Calculated properties

When gaseous Al(NEtMe2) (name: (ethyldimethylamine)aluminium) is calculated with G0W0@ωB97X-D3(BJ)//ωB97X-D3(BJ) (remark: not checked against measurements), the ionisation energy of occupied level 13, counted from the highest, degenerate levels grouped is 16.4 eV, the ionisation energy of occupied level 14, counted from the highest, degenerate levels grouped is 17.0 eV, the ionisation energy of occupied level 15, counted from the highest, degenerate levels grouped is 17.3 eV, the ionisation energy of occupied level 16, counted from the highest, degenerate levels grouped is 20.1 eV, the ionisation energy of occupied level 17, counted from the highest, degenerate levels grouped is 22.0 eV and the ionisation energy of occupied level 18, counted from the highest, degenerate levels grouped is 23.7 eV.